{"compound": "ZnSiO3", "space_group": "Pbca", "method": "r2SCAN meta-GGA", "mean phonon frequency (Zn) [cm-1]": 178, "mean phonon frequency (Si) [cm-1]": 590, "mean phonon frequency (O) [cm-1]": 511}